{"formula": "CoSn", "sg": "P4/nmm", "xc": "r2SCAN", "theoretical density [g/cm³]": 7.89, "cohesive energy (E_coh) [eV atom⁻¹]": 3.67, "density of states at the Fermi level [per eV per atom]": 0.524}
{"formula": "triclinic LuMoO3", "sg": "P-1", "xc": "r2SCAN", "theoretical density [g/cm³]": 8.93, "formation energy with respect to competing phases [meV atom⁻¹]": -13, "cohesive energy (E_coh) [eV atom⁻¹]": 6.61}
{"formula": "KAuO2", "sg": "Cmcm", "xc": "r2SCAN", "theoretical density [g/cm³]": 5.84, "formation energy with respect to competing phases [meV atom⁻¹]": 12, "cohesive energy (E_coh) [eV atom⁻¹]": 3.39, "lab value": "KAuO2 (Pmmm): density = 7.06 g/cm³ (X-ray powder diffraction)"}
{"formula": "orthorhombic Cu2GeMoO6", "sg": "Ima2", "xc": "r2SCAN", "theoretical density [g/cm³]": 4.93, "cohesive energy (E_coh) [eV atom⁻¹]": 4.92}
{"formula": "tetragonal MnBi", "sg": "P4/mmm", "xc": "r2SCAN", "theoretical density [g/cm³]": 9.45, "formation energy with respect to competing phases [meV atom⁻¹]": 243, "cohesive energy (E_coh) [eV atom⁻¹]": 2.56, "density of states at the Fermi level [per eV per atom]": 0.52, "lab value": "MnBi (NiAs type, P63/mmc): density = 9040 kg/m³"}
{"formula": "orthorhombic Pt2O3", "sg": "Cmc2_1", "xc": "r2SCAN", "theoretical density [g/cm³]": 12.88, "formation energy with respect to competing phases [meV atom⁻¹]": 59, "cohesive energy (E_coh) [eV atom⁻¹]": 4.51, "density of states at the Fermi level [per eV per atom]": 0.11}
{"formula": "IrCu2Ag", "sg": "Fm-3m", "xc": "r2SCAN", "theoretical density [g/cm³]": 13.11, "formation energy with respect to competing phases [meV atom⁻¹]": 275, "cohesive energy (E_coh) [eV atom⁻¹]": 4.17, "density of states at the Fermi level [per eV per atom]": 0.70}
{"formula": "triclinic Au2Ga2SiO4", "sg": "P1", "xc": "r2SCAN", "theoretical density [g/cm³]": 8.05, "formation energy with respect to competing phases [meV atom⁻¹]": 59, "cohesive energy (E_coh) [eV atom⁻¹]": 4.93, "density of states at the Fermi level [per eV per atom]": 0.08}
{"formula": "tetragonal Hg2GeTe4", "sg": "I-4", "xc": "r2SCAN+rVV10", "theoretical density [g/cm³]": 7.17, "formation energy with respect to competing phases [meV atom⁻¹]": -17, "cohesive energy (E_coh) [eV atom⁻¹]": 2.35}
{"formula": "triclinic Li3Fe2O5", "sg": "P-1", "xc": "r2SCAN+U", "theoretical density [g/cm³]": 4.14}
{"formula": "triclinic Cu4AuPO4", "sg": "P1", "xc": "r2SCAN+rVV10", "theoretical density [g/cm³]": 7.79, "formation energy with respect to competing phases [meV atom⁻¹]": 48, "cohesive energy (E_coh) [eV atom⁻¹]": 4.60, "density of states at the Fermi level [per eV per atom]": 0.16}
{"formula": "trigonal SrCu3", "sg": "P-3", "xc": "r2SCAN", "theoretical density [g/cm³]": 5.23, "cohesive energy (E_coh) [eV atom⁻¹]": 3.32, "density of states at the Fermi level [per eV per atom]": 0.545}